First-principles data

Mg2SnS3 (10-10) (space group P-3m1), 16.4 Å thick film
functional: PET-OMat-S (machine-learned potential)
E_surf: 0.63 J m⁻²

ScInSiGeO7 (space group P1)
functional: LDA
conduction-band effective mass: 0.43 m₀